First-principles data

structurally distorted (100)-oriented cubic TaN with a bare surface, surface Ta atom (bonded to 5 N, and to As of the adsorbate; 0.6 Å below the adsorbate-free surface's top heavy atom) beside intact adsorbed AsH3, adsorption density 0.65 nm⁻² / PBEsol ΔSCF on r2SCAN+rVV10 geometries (remark: its lab check passed, but had no case like this; the thin slab distorts; the surface is metastable, as it has a lower form; the slab is probably too thin, so it may be 0.4 eV off; its calibration, in a metal, may not carry over; at best metastable, as a reacted form is lower) / core-level Ta 4f7/2 binding energy (from the Fermi level, calibrated to one measured line): 23.65 eV